According to SOGGA, neutral antisite Ti on the Hg sublattice in tetragonal TiHg2Cd (P4/mmm) (32-atom supercell) has a N(E) within ~0.4 eV of E_F of 0.860 states/eV per atom, a spin polarization near E_F of -1.28 %, a net magnetic moment of the simulation cell (spin only) of 6.277 μ_B and a largest atomic spin magnetic moment of 0.826 μ_B.
At the GGA-PBEsol level, a neutral vacancy on the N sublattice (next to 3 Ta and 3 W) in hexagonal Ta2WN3 (P-6m2) (24-atom supercell) shows a N(E) within ~0.4 eV of E_F of 0.256 states/eV per atom.
At the r²SCAN+D3(BJ) level, Sn substituting for Te (site 1 of 3) in 1T'-tantalum ditelluride (C2/m) (2.78% Sn-doped) shows a N(E) within ~0.4 eV of E_F of 0.390 states/eV per atom.
According to r²SCAN, neutral antisite C on the Si sublattice (next to 3 C) in trigonal Si3C (P-3m1) (32-atom supercell) has a N(E) within ~0.4 eV of E_F of 0.160 states/eV per atom.
According to N12, tetragonal CoNi6Cu (P4/mmm) has a N(E) within ~0.4 eV of E_F of 1.323 states/eV per atom, a spin polarization near E_F of -59.10 % and a largest atomic spin magnetic moment of 1.634 μ_B.
According to r²SCAN+SOC, Ag2SnSb (P21/m) has a N(E) within ~0.4 eV of E_F of 0.351 states/eV per atom.
At the r²SCAN level, Ge substituting for Si (next to 2 Ag and 1 Si) in monoclinic Y3Ag2Si4 (C2/m) (site fraction 1/12) shows a N(E) within ~0.4 eV of E_F of 0.341 states/eV per atom.
At the HSE level, orthorhombic In2Al2NAs3 (Amm2) shows a N(E) within ~0.4 eV of E_F of 0.105 states/eV per atom.